Calculated properties

| crystal | system | method | remark | result |
|---|---|---|---|---|
| reaction RhCp(CO)2(g) + 17/6 H2(g) → Rh(s) + 2/3 CpH(g) + 2 CO(g) + 5/3 CH4(g) | - | ωB97M(2) with measured sublimation enthalpies | the same calculation in ωB97M-V missed its lab check | ΔH_r at 298 K -0.81 eV |
| gaseous Mo(EtCp)(NO) | name: (ethylcyclopentadienyl)(nitrosyl)molybdenum | binary-encounter-Bethe (BEB) theory on Hartree-Fock orbitals with an ωB97M-V threshold | not checked against measurements; its ionization threshold is unsure; Hartree-Fock's electronic state may differ from DFT's; a ground state's spin is unsure | total ionisation cross section σ_ion for 50 eV electrons 21.6 Å²; total ionisation cross section σ_ion for 70 eV electrons 23.1 Å²; total ionisation cross section σ_ion for 100 eV electrons 22.8 Å²; total ionisation cross section σ_ion for 200 eV electrons 18.4 Å²; total ionisation cross section σ_ion for 500 eV electrons 11.0 Å²; total ionisation cross section σ_ion for 1000 eV electrons 6.69 Å² |
| Heusler ScNi₂In | - | RPBE | not checked against measurements | Fermi surface area (both spin channels included) 32.2 Å⁻²; v_F (Fermi-surface average) 5.10 ×10⁵ m/s; N(E_F) 0.640 states/(eV atom) |
| CH₄ adsorbate on the Si termination of hexagonal MoSi₂(10-11) | - | optB88-vdW//rev-vdW-DF2 | the same calculation in rev-vdW-DF2 missed its lab check | adsorbate binding energy (negative = attractive) -0.19 eV |